1. polar-oriented Al0.25Ga0.75N with Si3N4 overlayers, N atom (bonded to 3 Si at 1.71 to 1.77 Å; 5.1 Å from the defect's centre; 3.9 Å into the amorphous Si3N4 from the interface at the metal face (0001) of Al0.25Ga0.75N) at an N vacancy (charge +1; 1.2 Å into the amorphous Si3N4 from the interface at the metal face (0001) of Al0.25Ga0.75N) in a stack: PBEsol ΔSCF on HSE06 geometries (remark: atoms' shifts narrowly missed their lab check; one small model of the interface) ΔBE (N 1s, same atom, with defect minus without) 0.29 eV, initial-state term of ΔE_B(N 1s) relative to the same atom in the defect-free model 0.31 eV, final-state component of the N 1s CLS vs. the same atom in the defect-free cell -0.02 eV
2. α-cristobalite SiO2(101) at 4.9 OCH3/nm², etch step (*O)3Si(OCH3) + H2O(g) → (*O)3Si(OH) + CH3OH(g) (H2O replacing OCH3), 1.63 nm² cell: r2SCAN+rVV10 (remark: charges from the smooth valence density) Bader charge of the reacting Si atom at the transition state 3.25 e, Bader charge of the reacting H atom at the transition state 0.66 e
3. CHCCHC on Rh(100): rev-vdW-DF2 (remark: this method missed its lab check) formation energy w.r.t. CH4(g) + H2(g) 3.78 eV
4. SiH2Cl2 adsorbed on Si-terminated tetragonal WSi2(112) precovered with 6.4 Br per nm², 1.24 nm² cell: rev-vdW-DF2 (remark: this method missed its lab check on clean surfaces; the surface itself rearranges; an adsorbed state may be short-lived; the layer has a lower arrangement that the search missed) adsorption energy (negative values indicate binding) -0.36 eV, adsorption energy relative to that on the clean surface (positive = destabilized) 0.02 eV
5. NO/NiSi2(111) (Si-terminated, Si precoverage 15.6 nm⁻²), 1.15 nm² cell: rev-vdW-DF2 (remark: the surface itself rearranges) Bader net charge Q_ads -2.17 e, adsorption-induced work function change -0.08 eV, top harmonic vibrational frequency of the adsorbed species 759 cm-1
6. gaseous NiMe2(cod), name: (1,5-cyclooctadiene)dimethylnickel: binary-encounter-Bethe (BEB) theory on G0W0 levels//ωB97X-D3(BJ) (remark: not checked against measurements) total electron-impact ionization cross section at 50 eV 30.5 Å², total electron-impact ionization cross section at 70 eV 32.6 Å², total electron-impact ionization cross section at 100 eV 32.1 Å², total electron-impact ionization cross section at 200 eV 26.3 Å², total electron-impact ionization cross section at 500 eV 16.1 Å², total electron-impact ionization cross section at 1000 eV 9.94 Å²
7. Mo in fcc Ir (at the Σ7 (321)[-111] STGB), 1.21 solute atoms per nm²: r2SCAN (remark: this method missed its lab check; the solute's site lies off the boundary plane) segregation energy at the most favorable segregation site, referenced to the lowest-energy bulk Ir site (negative means segregation is favorable) -0.01 eV
8. MoBr4* → MoBr3* + Br* on Mo3Si(110), Si-terminated, 7.4 CH3 nm⁻² precoverage, 1.35 nm² cell: rev-vdW-DF2 (remark: this method missed its lab check on clean surfaces' barriers; the layer has a lower arrangement that the search missed; the barrier may be far too high, as the top wasn't joined to the reactant; any barrier to entering the layer is left out; no saddle, as the path falls straight to the products) E_max(proposed path) − E(gas-phase reactant) 0.16 eV
9. cubic Sc2O3, (Zr_Sc + F_O) complex, charge 0, on the Sc site with 6 O at 2.08 to 2.16 Å, atom: Zr with 5 O at 2.05 to 2.24 Å and 1 F at 2.64 Å, part of the defect: PBEsol ΔSCF on r2SCAN geometries (remark: such values missed their lab check, which had only other elements) Zr 3d core-level shift with respect to Zr_Sc in the +1 charge state -1.55 eV
10. monoclinic (P21/c) Hf0.5Zr0.5O2 with La on 9.38% of the cation sites and V on 9.38% of the cation sites, stress-free, one quasi-random Hf13Zr13La3V3O64 cell: r2SCAN+rVV10 ⟨Z*⟩ of La 4.31 e, ⟨Z*⟩ of Hf 5.27 e, ⟨Z*⟩ of Zr 5.36 e, ⟨Z*⟩ of V 5.49 e, ⟨Z*⟩ of O -2.62 e
11. W (space group Im-3m), atomic O_ads on the (110) face, unreconstructed, with the step along [1-11], on the vicinal (5 4 -1) surface with terraces 11.6 Å wide, one O per 8.2 Å of step, with O at the step, bonded to 2 W of the terrace and 1 W of the step's edge: PBEsol height h above the ideal (unrelaxed) step edge 1.14 Å, in-plane offset Δx from the unrelaxed step edge in the step-down direction -1.73 Å, closest O-W contact 2.04 Å
12. alpha-Al2O3 (space group R-3c), Pt on Al's site, charge -1, spin 1, about C3 symmetry, nucleus: O with 3 Al at 1.79 to 1.92 Å and 1 Pt at 2.09 Å, 2.09 Å from the atom with the most spin, mean of 3 alike: r2SCAN on HSE06 geometries C_Q(¹⁷O) 2.33 MHz, N↑ − N↓ in the atom's Voronoi cell 0.101 electrons
13. amorphous In-Ga-Zn oxide (In:Ga:Zn = 1:2:1), O atom (bonded to 2 Ga and 2 Zn; 3.58 Å from the defect) at interstitial H (charge +1; as a hydroxyl; nearest metals Ga at 2.4 Å, Ga at 2.4 Å, Zn at 2.6 Å, Zn at 2.7 Å and In at 2.8 Å): LAK on r2SCAN geometries (remark: such values missed their lab check; a learned potential made the glass) ¹⁷O C_Q 3.58 MHz
14. amorphous indium gallium zinc oxide with an atomic ratio of In:Ga:Zn = 1:4:1, In atom (with a share of the trapped electrons; neighbours O at 2.10, 2.14, 2.25, 2.34 and 2.59 Å; nearest metal Ga at 2.91 Å; 1.86 Å from the defect) at an O vacancy with one H 2.6 Å away (charge -1; as H on metal; the missing O was bonded to 1 In and 2 Ga; the metals nearest to the vacant site are Ga at 1.4 Å, In at 1.9 Å, Ga at 2.1 Å, Zn at 3.1 Å and Ga at 3.4 Å): r2SCAN (remark: a learned potential made the glass; metals trap two of the electrons, and in HSE06 such forms are almost never as stable as charge +1) Δn_s in the atomic sphere relative to the same atom without the defect 0.05
15. beryllium-doped HfO2, monoclinic P21/c polymorph, 3.12% cation-site substitution, 1.56% of O sites vacant as compensation, clamped to the polar phase's (111) plane at 0% biaxial strain, in its own lowest orientation, one quasi-random Hf31BeO63 cell: LDA (remark: not checked against measurements; the monoclinic phase is strongly distorted) energy above the polar Pca2_1 film 40.4 meV per formula unit
16. a-In-Zn-O (cation ratio In:Zn = 5:1), O atom (bonded to 4 In; 2.44 Å from the defect) at an O vacancy holding one H (charge +1; as H on metal; the missing O was bonded to 4 In; nearest metals In at 2.0 Å, In at 2.4 Å, In at 2.5 Å, In at 2.7 Å and Zn at 3.1 Å): HSE06 on r2SCAN geometries (remark: such values missed their lab check; a learned potential made the glass) ¹⁷O C_Q 2.52 MHz